| crystal | system | method | remark | result |
|---|---|---|---|---|
| α-cristobalite SiO$_2$(101) surface with 4.9 NH$_2$/nm² | band of the N-H stretch of NH bonded to Hf and Si (one mode per cell) at the reacting site after the step N-H* + HfCl4 → N-HfCl3* + HCl, cell covering 1.6 square nanometres | r2SCAN+rVV10 | one of several forms of this termination; the product may have lower forms | mean internuclear distance r of the bonds taking part in the stretch 1.025 Å; bond-projected interatomic force constant in Cartesian coordinates 38.1 eV/Å² |
| β-Si$_3$N$_4$(0001) with NH$_2$ and NH coverages of 6.0 and 6.0 nm⁻² | band of the antisymmetric N-H stretch of hydrogen-bonded NH2 bonded to Si (the higher in wavenumber of 2 such; one mode per cell) at the reacting site after the step N-MoF5* + NH3 → N-MoF4(NH2)* + HF (earlier: MoF6 binds at N-H and loses F as HF; one surface proton had also moved), cell covering 1.5 square nanometres | PBEsol | the product may have lower forms | mean internuclear distance r of the bonds taking part in the stretch 1.018 Å |
| silicon (001) (clean, 2x1 reconstruction) | band of the As-H stretch of AsH2 bonded to Si (2 modes per cell) at the reacting site after the step AsH3(g) → AsH2* + H* (at the two atoms of one dimer (bare Si and bare Si)), cell covering 2.4 square nanometres | PBEsol | the product may have lower forms | mean internuclear distance r of the bonds taking part in the stretch 1.539 Å |
| AlN(10$\bar{1}$0) passivated with one NH$_2$ group on every outermost Al and one H atom on every outermost N | band of the N-H stretch of hydrogen-bonded NH bonded to three Al (one mode per cell) at the reacting site after the step N-H* + SiMe3(NMe2) → N-SiMe3* + HNMe2, cell covering 0.9 square nanometres | rev-vdW-DF2 | the product may have lower forms | mean internuclear distance r of the bonds taking part in the stretch 1.044 Å |
| Ir(111), with a quarter layer of O in fcc hollows (2×2) | band of the symmetric Ir-O stretch of O bonded to three Ir (4 modes per cell), 1.0 nm² cell | PBEsol | - | mean internuclear distance r of the bonds taking part in the stretch 2.036 Å |
| OH-covered monoclinic HfO$_2$($\bar{1}$11) (2.3 terminal OH nm⁻², 2.3 bridging OH nm⁻²) | band of the Si-O stretch of O bonded to Hf and Si (one mode per cell) at the reacting site after the step O-H* + SiMe2(NMe2)2 → O-SiMe2(NMe2)* + HNMe2, cell covering 1.3 square nanometres | PBEsol | the product may have lower forms | mean internuclear distance r of the bonds taking part in the stretch 1.639 Å |
| amorphous Al2O3 with 7.2 F per nm² | band of the Al-F stretch of F bonded to Al (the higher in wavenumber of 2 such; one mode per cell), 1.1 nm² cell | r2SCAN+rVV10 | one small patch, and a learned potential made the glass | mean internuclear distance r of the bonds taking part in the stretch 1.633 Å; bond-projected interatomic force constant in Cartesian coordinates 29.8 eV/Å² |